Simulation summary

crystal & symmetry & functional & result \\
\hline
Rb3Ce2ScSe6 & C2/m & r2SCAN+rVV10 shifted to the HSE06 gap & refractive index at 589 nm normal to the ab plane 2.08; refractive index at 589 nm for light polarized along b 2.20; index of refraction for a-polarized light (589 nm) 2.20 \\
SrCuTeO6 & No. 149 & r2SCAN shifted to the HSE06 gap & index of refraction at 589 nm for light polarized perpendicular to the c-axis 3.19; n_c(589 nm) 2.35 \\
K2SeS2 & No. 36 & r2SCAN+rVV10 shifted to the HSE06 gap & index of refraction for a-polarized light (589 nm) 2.75; refractive index at 589 nm for light polarized along b 1.95; n_c(589 nm) 2.56 \\
NaLa2PaN4 & Fmm2 & r2SCAN shifted to the HSE06 gap & index of refraction for a-polarized light (589 nm) 2.85; refractive index at 589 nm for light polarized along b 2.96; n_c(589 nm) 2.86 \\
VOI & No. 59 & r2SCAN+U+rVV10 shifted to the HSE06 gap & index of refraction for a-polarized light (589 nm) 2.52; refractive index at 589 nm for light polarized along b 2.34; n_c(589 nm) 2.55 \\
TlGa2Cl8 & No. 12 & r2SCAN+rVV10 shifted to the HSE06 gap & refractive index at 589 nm for light polarized along b 2.01; refractive index at 589 nm for light polarized at 30° to a 2.08; refractive index at 589 nm at 41° to the c axis 2.62 \\
RaAl2Sb2O7 & No. 155 & r2SCAN shifted to the HSE06 gap & index of refraction at 589 nm for light polarized perpendicular to the c-axis 1.88; n_c(589 nm) 1.79 \\
MgCdSnO4 & No. 74 & r2SCAN shifted to the HSE06 gap & index of refraction for a-polarized light (589 nm) 1.90; refractive index at 589 nm for light polarized along b 1.96; n_c(589 nm) 1.95 \\